DFT results

| compound | space group | case | observed | theory | remark | result |
|---|---|---|---|---|---|---|
| C<sub>7</sub>H<sub>8</sub>Cl<sub>2</sub>O<sub>4</sub> | C2 | at p = 2 GPa | - | rev-vdW-DF2 | doubtful | m<sub>h</sub>* (harmonic average over directions) 8.129 m_0 |
| Zn8S6TeSe | Pm | - | - | DFT-LDA | - | m<sub>h</sub>* (harmonic average over directions) 0.365 m_0 |
| C10H6Cl2N2S2 | P-1 | at 3 GPa | - | r2SCAN+rVV10 | - | m<sub>h</sub>* (harmonic average over directions) 3.477 m_0 |
| Al<sub>5</sub>GaSb<sub>5</sub>As | P1 | - | - | r2SCAN meta-GGA | - | m<sub>h</sub>* (harmonic average over directions) 0.209 m_0 |
| PbGeSi<sub>4</sub>N<sub>8</sub> | I-4 | - | - | GFN1-xTB (tight binding) | - | m<sub>h</sub>* (harmonic average over directions) 1.930 m_0 |
| monoclinic CsScH₂P₂O₈ | P2₁/c, #14 | - | - | AM05 | doubtful | m<sub>h</sub>* (harmonic average over directions) 2.792 m_0 |
| Cs<sub>2</sub>NaTa<sub>3</sub>O<sub>9</sub> | P-3m1 | - | - | DFT (PBEsol) | doubtful | m<sub>h</sub>* (harmonic average over directions) 1.451 m_0 |
| Y<sub>2</sub>LaScS<sub>6</sub> | C2/m | - | - | r2SCAN meta-GGA | - | m<sub>h</sub>* (harmonic average over directions) 0.522 m_0 |
| CO<sub>2</sub> | R-3c | at p = 1 GPa | - | rVV10 | doubtful | m<sub>h</sub>* (harmonic average over directions) 4.053 m_0 |
| LiAg2BiCl6 | R3 | - | - | r2SCAN meta-GGA | doubtful | m<sub>h</sub>* (harmonic average over directions) 2.392 m_0 |
| Al<sub>2</sub>Si<sub>2</sub>O<sub>7</sub> | P2<sub>1</sub>/c | - | - | r2SCAN meta-GGA | doubtful | m<sub>h</sub>* (harmonic average over directions) 3.101 m_0 |
| CH<sub>3</sub>F | P2<sub>1</sub>/c | at p = 4 GPa | - | TASK | doubtful: the cells may differ in a second way, such as a distortion that only some of them made, so their differences needn't come from the stated change | m<sub>h</sub>* (harmonic average over directions) 2.247 m_0 |
| Mg3Sn2ZnO6 | P4mm | at 1.5 GPa | - | rev-vdW-DF2 | - | m<sub>h</sub>* (harmonic average over directions) 1.904 m_0 |
| InGaAl8As4P6 | Pm | +1.5% biaxial strain in the (001) plane | - | GLLB-SC | - | m<sub>h</sub>* (harmonic average over directions) 0.316 m_0 |
| β-SnSe | Cmcm | +3% equibiaxial strain in (001), other strain components zero | unstrained SnSe (orthorhombic, distorted NaCl, Pnma): hole mass = 0.15 m_e | rVV10 | doubtful | m<sub>h</sub>* (harmonic average over directions) 0.155 m_0 |
| Cd<sub>4</sub>SiGe<sub>3</sub>N<sub>8</sub> | P-4 | - | - | LAK | - | m<sub>h</sub>* (harmonic average over directions) 1.217 m_0 |
| SiO<sub>2</sub> | Ama2 | at p = 8 GPa | - | mBJ | doubtful | m<sub>h</sub>* (harmonic average over directions) 4.687 m_0 |
| Al6Si5 | R-3c | at 5 GPa | - | SCAN | - | m<sub>h</sub>* (harmonic average over directions) 0.370 m_0 |
| ZnSnO3 | I4/mcm | - | - | DFT (PBEsol) | doubtful | m<sub>h</sub>* (harmonic average over directions) 1.853 m_0 |
| NdHI<sub>2</sub> | R3m | constrained to the LaHI<sub>2</sub> lattice | - | rVV10 | - | m<sub>h</sub>* (harmonic average over directions) 3.743 m_0; maximum local spin moment 2.907 Bohr magnetons |
| Sr<sub>4</sub>Hf<sub>3</sub>O<sub>10</sub> | I4/mmm | at p = 5 GPa | - | r2SCAN meta-GGA | - | m<sub>h</sub>* (harmonic average over directions) 1.345 m_0 |
| C<sub>2</sub>H<sub>4</sub>N<sub>2</sub>S<sub>2</sub> | P2<sub>1</sub>/c | at p = 3 GPa | - | r2SCAN+D3(BJ) | doubtful | m<sub>h</sub>* (harmonic average over directions) 2.398 m_0 |
| MgBeZn<sub>4</sub>Se<sub>6</sub> | P3m1 | - | - | GLLB-SC | - | m<sub>h</sub>* (harmonic average over directions) 0.400 m_0 |
| C<sub>6</sub>H<sub>4</sub>S<sub>4</sub> | P2<sub>1</sub>/c | at p = 1.5 GPa | - | PBEsol+D3(BJ) | - | m<sub>h</sub>* (harmonic average over directions) 1.752 m_0 |
| Na<sub>2</sub>NiCl<sub>5</sub> | I4mm | - | - | DFT (PBEsol) | doubtful: it relaxed to a cell whose proportions differ from the given one's by over 8% | m<sub>h</sub>* (harmonic average over directions) 1.389 m_0; maximum local spin moment 0.649 Bohr magnetons |
| MgSnO3 | R32 | - | - | r2SCAN meta-GGA | doubtful | m<sub>h</sub>* (harmonic average over directions) 2.140 m_0 |
| Si<sub>2</sub>HCl<sub>5</sub> | P2<sub>1</sub>/c | - | - | r2SCAN+D3(BJ) | - | m<sub>h</sub>* (harmonic average over directions) 2.904 m_0 |
| GdNbO<sub>4</sub> | C2/c | - | - | DFT (PBEsol) | - | m<sub>h</sub>* (harmonic average over directions) 1.615 m_0; maximum local spin moment 6.874 Bohr magnetons |
| B-Ta<sub>2</sub>O<sub>5</sub> | C2/c | - | - | AK13 | doubtful | m<sub>h</sub>* (harmonic average over directions) 4.553 m_0 |
| SrTaH<sub>7</sub> | P2<sub>1</sub>/m | at p = 3 GPa | - | DFT (PBEsol) | - | m<sub>h</sub>* (harmonic average over directions) 0.659 m_0 |
| CsSrBi | P4/nmm | - | - | DFT-LDA | doubtful | m<sub>h</sub>* (harmonic average over directions) 0.787 m_0 |
| Cs2Rb2KCuSb2 | R-3m | +2% biaxial strain in the (10-10) plane | - | r2SCAN meta-GGA | - | m<sub>h</sub>* (harmonic average over directions) 1.630 m_0; elastic strain energy 2.537 meV/atom; half-trace of the in-plane stress tensor (compression negative) 0.517 GPa |